Simulation summary

crystal; space group; case; method; remark; volume [Å^3/atom]
Mg3TeSe2; Immm, #71; -; OFR2; -; 22
Ni7Pt2; P-62m; -; MACE-MPA-0 (machine-learned potential); -; 12
ordered Ti0.5Zr0.5Se1.75Te0.25; Pm, #6; -; r²SCAN+D3(BJ); -; 24
PtCo2PdNi4; Pmmm, #47; uniaxially strained by +0.5% along [100]; DFT (PBEsol); -; 12
Ga7P2Bi4Sb; R3m, #160; -; DFT (r2SCAN); -; 28
Mn3Ge; P63/mmc, #194; uniaxially strained by +2.4% along [1-100]; SevenNet-0 (machine-learned potential); -; 12
ZnHgSe2; P-4m2; -; PBEsol+D3(BJ); -; 25
ordered EuS0.5Te0.5; P4/mmm, #123; uniaxially strained by +3% along [100]; DFT (PBEsol); -; 29
CsRbF4; C2/m; -; PET-MAD-S 1.6 (machine-learned potential); -; 21
LiZrPtIn; P4/nmm; -; DFT (PBEsol); -; 18
Ta2NiPt; Pmm2, #25; P = 2 GPa; DFT (PBEsol); -; 15
CaReF6; R-3, #148; uniaxially strained by -2.4% along [0001]; DFT (PBEsol); doubtful: the cell may not be fully relaxed; 18
AgCu6; R-3m, #166; -; GFN1-xTB (tight binding); -; 15
In2Ga4AlP7; R3m; at 4.5 GPa; GFN1-xTB (tight binding); -; 22
NaBaTiBiO6; F-43m, #216; -; hybrid DFT (HSE06); -; 13
K3MnCl5; I4/mcm, #140; (101)-layered antiferromagnetic order; DFT (r2SCAN); -; 28